According to r2SCAN, tetragonal Rb6Au4F [P4/mnc] has a main component Vzz of the EFG tensor at Au of -16.2 ×10²¹ V/m², an asymmetry parameter of the electric field gradient at Au of 0.56, an abs(CQ) for Au of 214 MHz and a highest NQR transition frequency for Au of 113 MHz.
At the r2SCAN level, Ag2AuSn4 [C2/m] shows a main component Vzz of the EFG tensor at Au of -1.95 ×10²¹ V/m², an asymmetry parameter of the electric field gradient at Au of 0.91, an abs(CQ) for Au of 25.8 MHz and a highest NQR transition frequency for Au of 14.6 MHz.
According to r2SCAN, tetragonal Sc2AuZn [P4/mmm] has a main component Vzz of the EFG tensor at Au of 12.9 ×10²¹ V/m² and an asymmetry parameter of the electric field gradient at Au of 0.00.
At the r2SCAN level, monoclinic La3NiAu [C2/m] shows a main component Vzz of the EFG tensor at Au of -19.5 ×10²¹ V/m² and an asymmetry parameter of the electric field gradient at Au of 0.59.
According to r2SCAN, CaIr2Zn9 [I41/amd] has a main component Vzz of the EFG tensor at Ir of 13.8 ×10²¹ V/m² and an asymmetry parameter of the electric field gradient at Ir of 0.79.
At the r2SCAN+U level, orthorhombic CoGa2IrO8 [Cmmm] shows a main component Vzz of the EFG tensor at Ir of -36.8 ×10²¹ V/m², an asymmetry parameter of the electric field gradient at Ir of 0.37, an abs(CQ) for Ir of 725 MHz and a highest NQR transition frequency for Ir of 371 MHz.
According to r2SCAN+rVV10, Na2CaHgSb2 [Pmc21] has a main component Vzz of the EFG tensor at Hg of 13.3 ×10²¹ V/m² and an asymmetry parameter of the electric field gradient at Hg of 0.75.
According to r2SCAN, hexagonal Sc3RuPt2Ga3 [P-62m] has a main component Vzz of the EFG tensor at Pt of 39.3 ×10²¹ V/m² and an asymmetry parameter of the electric field gradient at Pt of 0.00.
At the r2SCAN+rVV10 level, Ag2HgSiSe4 [I-42m] shows a main component Vzz of the EFG tensor at Si of -0.20 ×10²¹ V/m².
According to r2SCAN, tetragonal Sc2AgAu2Zn3 [P-4m2] has a main component Vzz of the EFG tensor at Ag of 0.03 ×10²¹ V/m².
At the r2SCAN level, orthorhombic LaAuAl [Imm2] shows a main component Vzz of the EFG tensor at Au of 47.1 ×10²¹ V/m², an asymmetry parameter of the electric field gradient at Au of 0.14, an abs(CQ) for Au of 622 MHz and a highest NQR transition frequency for Au of 312 MHz.
According to r2SCAN, Zr4IrGa [I422] has a main component Vzz of the EFG tensor at Ir of -4.12 ×10²¹ V/m² and an asymmetry parameter of the electric field gradient at Ir of 0.00.